Simulation summary

| Compound | Case | Method | Remark | Result |
|---|---|---|---|---|
| scission of a ring bond in cyclo[CCHCHCHCCHCHCH]*, yielding CHCHCCHCHCHCCH*, on Rh(100) | - | optB88-vdW//rev-vdW-DF2 | not checked against measurements | reaction energy with each species adsorbed separately -1.28 eV |
| Mo(110)–O(2×1), 0.5 ML, 3-fold hollow | etch step *Mo + *OH + HCl(g) → *Mo-Cl + H2O(g) (HCl turning OH into H2O; once the site has reacted with 1 HCl), 1.12 nm² cell | RPBE//r²SCAN+rVV10 | not checked against measurements; other bonds change too | most favorable ΔE_r among the sites examined, with reactants and products both at infinite separation -0.53 eV |
| surface reaction HCOOH_ads → COOH_ads + H_ads on Ru(10-15) with 5.9 × 10¹⁴ cm⁻² of preadsorbed C2H5 | 1.35 nm² cell | r²SCAN+rVV10//rev-vdW-DF2 | not checked against measurements; the layer rearranges into a higher form than its reference, and a lower one may exist; the layer rearranges into a lower form than its reference; the layer has a lower arrangement that the search missed; the search may have missed a lower arrangement of the layer | reaction energy with each species adsorbed separately -0.83 eV |
| silicon (100)-(2×1) with a single fluorine on each dimer atom | etch step (*Si)2SiF2 + Cl(g) → (*Si)SiClF2 + *Si• (Cl• breaking the Si-Si back bond; once the site has reacted with 1 F2), 1.18 nm² cell | HSE06-D3(BJ)//r²SCAN+rVV10 | not checked against measurements; the path was followed in a higher electronic state; without the halogen atom's spin-orbit coupling | energy of reaction, separated reactants to product -2.03 eV |
| CoCl2(ads) → CoCl(ads) + Cl(ads) on Si-terminated CoSi2(111), N(CH3)2-precovered at 3.6 nm⁻² | 1.12 nm² cell | optB88-vdW//rev-vdW-DF2 | this method puts whole depositions too far uphill | reaction energy with each species adsorbed separately -0.66 eV |
| Ge(111), with one H on each top Ge atom | etch step (*Ge)GeH3 → *GeH + GeH2(g) (GeH2 leaving; once the site has reacted with 2 H2), 1.25 nm² cell | r²SCAN+rVV10 | this method missed its lab check on desorption; may include the relief of strain in an etched pit | energy of reaction to form the isolated products 1.99 eV |
| the reaction RuO(OH)* → RuO2* + H* on Al/Ru-terminated RuAl(110) | - | r²SCAN+rVV10//rev-vdW-DF2 | this method puts whole depositions too far uphill; the slab's lower magnetic state isn't used | reaction energy with each species adsorbed separately -0.29 eV |
| reaction Al(dmap)I2* → AlI2* + dmap* on Al/Cu-terminated θ-CuAl2(101) | dmap: 1-dimethylamino-2-propoxide | optB88-vdW//rev-vdW-DF2 | this method puts whole depositions too far uphill | reaction energy with each species adsorbed separately 0.09 eV |
| reaction of adsorbed Hf(NH2)F4 to give adsorbed Hf(HF)(NH)F3 on a slab of HfN(100) terminated by Hf/N | - | rev-vdW-DF2 | this method puts whole depositions too far uphill | reaction energy with each species adsorbed separately 2.24 eV |
| surface step AlH3Cl* + Cu* → AlH2Cl* + CuH* on the Al/Cu-terminated (001) surface of η2-CuAl, indexed with axes b < c < a | - | optB88-vdW//rev-vdW-DF2 | this method puts whole depositions too far uphill | reaction energy with each species adsorbed separately -0.24 eV |
| elementary step Pt(CH3)2(cod)(ads) → Pt(CH3)2(ads) + cod(ads) on Pt(111) | cod: 1,5-cyclooctadiene | RPBE//rev-vdW-DF2 | this method puts whole depositions too far uphill | reaction energy with each species adsorbed separately -0.66 eV |
| surface reaction CH3C(CH3)NCCH2(a) → CH3CCH3(a) + CH2CN(a) on NiSi(010) terminated by both Ni and Si atoms (cell with b < a < c) | - | optB88-vdW//rev-vdW-DF2 | not checked against measurements | reaction energy with each species adsorbed separately -0.22 eV |
| the reaction Zr(CH3)2* → Zr(CH2)(CH3)* + H* on Al-terminated D023-ZrAl3(110) | - | RPBE//rev-vdW-DF2 | this method puts whole depositions too far uphill | reaction energy with each species adsorbed separately 0.26 eV |
| dissociation of adsorbed IrO(CH2CHCH2) into adsorbed Ir(CH2CHCH2) and O on Ir(100) | - | rev-vdW-DF2 | this method puts whole depositions too far uphill | reaction energy with each species adsorbed separately -0.09 eV |
| reaction Ni(tmeda)(C2H5)Cl* + H* → Ni(tmeda)Cl* + C2H6* on Al-terminated Ni2Al3(10-11) | tmeda: tetramethylethylenediamine | RPBE//rev-vdW-DF2 | this method puts whole depositions too far uphill; a bond is so stretched that an adsorbate may be little more than its pieces; a pose with a barely broken bond is lower | reaction energy with each species adsorbed separately -1.24 eV |
| (001)-oriented silicon with an otherwise bare 2×1 surface and rebonded SB step edges | reaction Cl* + H* → HCl(g) (recombinative desorption) at the two atoms of the upper terrace's last dimer (Si-Cl and Ge-H), 4.73 nm² cell | rev-vdW-DF2//r²SCAN+rVV10 | not checked against measurements; a bare dimer is flat rather than buckled in some state; a structure isn't fully relaxed; other bonds change too; the steps were kept buckled, though a level form with spins is lower in some methods | reaction energy ΔE_r to the isolated products 2.07 eV |
| CH3CH2C* → CH3CHC* + H* on the Si-terminated Mo5Si3(110) surface | - | r²SCAN+rVV10//rev-vdW-DF2 | not checked against measurements | reaction energy with each species adsorbed separately -0.03 eV |
| amorphous SiO2 of ordinary density, built by bond switching | reaction Si-O + HCl → Si-Cl + H-O of one molecule with one Si-O bond, mean over 3 typical bonds | rev-vdW-DF2 on r²SCAN+rVV10 geometries | the same calculation in r2SCAN+rVV10 missed its lab check on reaction energies; the glass is a bond-switching model; at some sites the attacked bond doesn't fully break | E(product) − E(empty glass) − E(free molecule) 1.18 eV |
| otherwise adsorbate-free AlN(10-10) surface | reaction NH2* + H* → NH* + H2(g) (elimination from an adsorbed fragment; the group's H leaves with the other site's H) at two bonded surface atoms (Al-NH2 and N-H), 1.23 nm² cell | r²SCAN+rVV10 | not checked against measurements; other bonds change too; the initial surface has a lower form; the path's product lies well above the lowest; the surface rearranged as it relaxed | reaction energy ΔE_r to the isolated products 4.42 eV; ΔE(ads. products), pre-desorption reaction energy 4.30 eV |
| the reaction Ti(N(CH3)2)Cl* → TiCl* + N(CH3)2* on N/Ti-terminated TiN(100) | - | RPBE//rev-vdW-DF2 | this method puts whole depositions too far uphill | reaction energy with each species adsorbed separately 1.48 eV |
| reaction Ti(CH3CH(CH3)O)4* + H* → Ti(CH3CH(CH3)O)3* + CH3CH(CH3)OH* on Si/Ti-terminated Ti5Si3(0001) | - | r²SCAN+rVV10//rev-vdW-DF2 | this method puts whole depositions too far uphill; run without spin, with rev-vdW-DF2's change with spin added; the program warned about an electronic state | reaction energy with each species adsorbed separately 1.43 eV |
| reaction cyclo[CH2CHCHCHCHCH]* → C6H6* + H* on Mo/Si-terminated tetragonal MoSi2(110) | - | r²SCAN+rVV10//rev-vdW-DF2 | not checked against measurements | reaction energy with each species adsorbed separately 0.22 eV |
| hydroxyl-terminated α-Al2O3(0001), 15.3 bridging OH per nm² | reaction O-H* + O-Hf(OH)3* → (O)2Hf(OH)2* + H2O (condensation; following O-H* + HfCl4 → O-HfCl3* + HCl and then O-HfCl3* + H2O → O-HfCl2(OH)* + HCl and then O-HfCl2(OH)* + H2O → O-HfCl(OH)2* + HCl and then O-HfCl(OH)2* + H2O → O-Hf(OH)3* + HCl; the grafted Hf is bonded to one O and two OH of the surface), 1.37 nm² cell | RPBE//r²SCAN+rVV10 | not checked against measurements | reaction energy to separated products at the most favorable site found 0.68 eV |
| amorphous-phase As2Se3 | reaction As-Se + HCl → As-Cl + H-Se of one molecule with one As-Se bond, lowest found in a search over such bonds | rev-vdW-DF2 on r²SCAN+rVV10 geometries | the same calculation in r2SCAN+rVV10 missed its lab check on reaction energies; a learned potential made the glass | E(product) − E(empty glass) − E(free molecule) -0.32 eV |